At the GGA-PBEsol level, perovskite SrTiO3 with 2 substitutional Na_Sr and 1 V_O in 8 formula units (lowest arrangement found, stress-free, space group P1, pseudocubic axes a ≤ b ≤ c) (remark: the same calculation in PBEsol on the r2SCAN+rVV10 structure missed its lab check; its symmetry isn't settled) shows an electronic contribution to the permittivity along a of 6.07, a high-frequency relative permittivity ε_∞ in the b direction of 5.95 and a high-frequency dielectric constant along c of 5.68.

At the GGA-PBEsol level, perovskite BaTiO3 with 1 substitutional Mg_Ti and 1 V_O in 8 formula units (lowest arrangement found, stress-free, space group Cm, pseudocubic axes a ≤ b ≤ c) (remark: the same calculation in PBEsol on the r2SCAN+rVV10 structure missed its lab check) shows an electronic contribution to the permittivity along a of 5.73, a high-frequency relative permittivity ε_∞ in the b direction of 5.73 and a high-frequency dielectric constant along c of 5.49.

At the GGA-PBEsol level, a (110)-stacked superlattice of MgO and ZnO, both in the sodium chloride structure (3 and 1 cation planes in turn, stress-free, space group Pmmm, pseudocubic axes a ≤ b) (remark: the same calculation in PBEsol on the r2SCAN+rVV10 structure missed its lab check) shows an electronic contribution to the permittivity along a of 3.60, a high-frequency relative permittivity ε_∞ in the b direction of 3.60 and a high-frequency dielectric constant along c of 3.70.

According to DFT-LDA, perovskite BaTiO3:Na,Nb (1 Na_Ba + 1 Nb_Ti per 8 f.u.) (one quasi-random cell, stress-free, space group R3m, pseudocubic axes a ≤ b ≤ c) (remark: the same calculation in PBEsol on the r2SCAN+rVV10 structure missed its lab check) has an electronic contribution to the permittivity along a of 6.14, a high-frequency relative permittivity ε_∞ in the b direction of 6.14 and a high-frequency dielectric constant along c of 6.14.

At the GGA-PBEsol level, rutile TiO2 with 2 Zn for Ti and 4 Sb for Ti in 12 formula units (lowest arrangement found, stress-free, space group Cmmm, the ideal rutile cell's axes a ≤ b) (remark: the same calculation in PBEsol on the r2SCAN+rVV10 structure missed its lab check) shows an electronic contribution to the permittivity along a of 5.58, a high-frequency relative permittivity ε_∞ in the b direction of 5.58 and a high-frequency dielectric constant along c of 6.33.

At the DFT-LDA level, perovskite BaTiO3:Sc,F (1 Sc_Ti + 1 F_O per 8 f.u.) (lowest arrangement found, stress-free, space group Cm, pseudocubic axes a ≤ b ≤ c) (remark: the same calculation in PBEsol on the r2SCAN+rVV10 structure missed its lab check) shows an electronic contribution to the permittivity along a of 5.95, a high-frequency relative permittivity ε_∞ in the b direction of 5.95 and a high-frequency dielectric constant along c of 5.56.

At the PBEsol on r2SCAN+rVV10 geometries level, the 8-formula-unit SrHfO3 perovskite supercell with 1 Cd substituted for Sr (stress-free, space group P-4m2, pseudocubic axes a ≤ b ≤ c) (remark: this method missed its lab check) shows an electronic contribution to the permittivity along a of 4.50, a high-frequency relative permittivity ε_∞ in the b direction of 4.50 and a high-frequency dielectric constant along c of 4.63.

At the PBEsol on r2SCAN+rVV10 geometries level, anatase TiO2 with 2 W for Ti and 1 Ti vacancy in 16 formula units (lowest arrangement found, stress-free, space group C2, the ideal anatase cell's axes a ≤ b) (remark: this method missed its lab check) shows an electronic contribution to the permittivity along a of 6.52, a high-frequency relative permittivity ε_∞ in the b direction of 6.52 and a high-frequency dielectric constant along c of 5.91.

At the GGA-PBEsol level, the 8-formula-unit SrTiO3 perovskite supercell with 4 Ca substituted for Sr (one quasi-random cell, (111) film at +2% biaxial strain, space group P1, pseudocubic axes a ≤ b ≤ c) (remark: the same calculation in PBEsol on the r2SCAN+rVV10 structure missed its lab check) shows an electronic contribution to the permittivity along a of 5.95, a high-frequency relative permittivity ε_∞ in the b direction of 5.76 and a high-frequency dielectric constant along c of 5.39.